DFT results

r²SCAN predicts that an YSb/AlGaN2(000-1) Schottky contact has an interfacial energy of 0.94 J/m2. r2SCAN+rVV10 with HSE06 band edges gives Mo(110) on Y2Si2O7(111) (thortveitite structure) an electron barrier height of 1.88 eV. r2SCAN+rVV10 gives Pm-3m VIr3(100) on Imma Zn2SnO4(001) [spinel (100)] (remark: this method failed a lab check: work of separation) a work of separation (WoS) of 2.72 J/m2. r2SCAN+rVV10 predicts that perovskite YScO3(100) covered by tetragonal Cu2HgGeS4(110) has a work of separation (WoS) of 0.84 J/m2, a shortest distance across the interface of 1.87 Å and a dipole-induced potential shift at the interface of 0.85 eV. r²SCAN gives a largely disordered LaNb electrode on HfSiO4, with 2 interfacial O atoms per nm² (remark: a learned potential made the glass) a work function Φ of the detached electrode of 2.603 eV and an unrelaxed W_sep of 3.271 J/m2. r2SCAN with hybrid band edges gives a Ti0.6Nd0.4O1.8 gate dielectric on InGaP2 (remark: a learned potential made the glass; this method failed its lab check; 4f levels left out) an electron injection barrier of 1.099 eV and a hole injection barrier of 2.197 eV. r2SCAN with HSE06 band edges gives a Nb/SiGe(001) Schottky contact an electron barrier height of 0.49 eV and a hole barrier height of 0.55 eV. r2SCAN+rVV10 gives P-3m1 Mg(OH)2(0001) on monolayer MoTe2 (remark: an idealized interface; this method failed its lab check) a frozen-ion inverse interfacial capacitance of 9.4 m²/F and an interface contribution to EOT (frozen ions) of 3.2 Å. r2SCAN+rVV10 predicts that trigonal SiO2(01-11) covered by orthorhombic TiGe2(001) (remark: this method failed a lab check: work of separation) has a work of separation (WoS) of 1.18 J/m2. r2SCAN+rVV10 with dielectric-dependent hybrid r2SCAN band edges gives cubic CuI(110)/cubic GaSb(110) (remark: not checked against measurements) a valence-band offset (CuI minus GaSb) of -0.97 eV and a conduction-band offset (CuI minus GaSb) of 1.39 eV. a dielectric-dependent hybrid with spin–orbit coupling predicts that the β-Al0.5Ga1.5O3/β-AlGaO3 heterojunction, strained to β-Al0.5Ga1.5O3 (010) (remark: this method failed a lab check: barrier for holes) has a valence-band offset (β-Al0.5Ga1.5O3 minus β-AlGaO3) of 0.061 eV. r2SCAN+rVV10 gives rhombohedral SnSb2Te4(0001) covered by hexagonal K3As(0001) a work of separation (WoS) of 0.45 J/m2, a shortest distance across the interface of 3.40 Å and a dipole-induced potential shift at the interface of -2.14 eV. r2SCAN+rVV10 with HSE06 band edges predicts that the tetragonal VNi3(101)/hexagonal ZnS(10-10) [4H polytype] interface (remark: this method failed a lab check: a barrier's change between two metals on one substrate) has an electron barrier height of 1.12 eV and a hole barrier height of 2.32 eV. r2SCAN+rVV10 predicts that a film of Mg(0001) on CoSi(001) has an interfacial cleavage energy of 2.20 J/m2, a min(W_sep, 2γ_metal) of 1.33 J/m2, a Young–Dupré contact angle of 0 degrees and a separation between the metal and substrate slabs of 2.02 Å. r2SCAN+rVV10 predicts that a film of Al(001) on Mg-terminated KMgF3(001) (remark: this method failed a lab check: a work of adhesion's change between two substrates) has an interfacial cleavage energy of 0.35 J/m2, a min(W_sep, 2γ_metal) of 0.35 J/m2 and a Young–Dupré contact angle of 135 degrees. r2SCAN+rVV10 with HSE06 band edges predicts that orthorhombic BaZnF4(010)/hexagonal BN(0001) has a valence-band offset (BaZnF4 minus BN) of -2.40 eV and a conduction-band offset (BaZnF4 minus BN) of -0.75 eV.